Calculated properties

Within TASK, ZrLi₂GeN₂O₂ (Pmm2, No. 25) is found to have an electron effective mass of 0.38 electron masses.